Crystal  Space group  Case  Theory  Remark  Initial-state chemical shift of the carbon 1s binding energy for one atom 1.9 Å from the centre of the defect, referenced to the perfect lattice [eV]  Initial-state chemical shift of the carbon 1s binding energy for one atom 2.0 Å from the centre of the defect, referenced to the perfect lattice [eV]  Initial-state contribution to the C 1s XPS binding-energy shift from the pristine crystal, averaged over 2 atoms 2.2 Å from the defect centre [eV]  Initial-state chemical shift of the silicon 2p binding energy for one atom 2.3 Å from the centre of the defect, referenced to the perfect lattice [eV]  Initial-state contribution to the Si 2p XPS binding-energy shift from the pristine crystal, averaged over 2 atoms 2.9 Å from the defect centre [eV]  Silicon 2p initial-state core-level shift (CLS) in binding energy with respect to the pristine crystal, for the one atom with the lower value among 2 inequivalent types 3.1 Å from the center of the defect [eV]
4H-SiC  P63mc  P on Si's site next to interstitial N, 4H polytype, charge 0, on the Si site with 4 C at 1.89 to 1.90 Å  r²SCAN  such values missed their lab check  0.09  0.20  0.71  0.22  -0.25  -0.15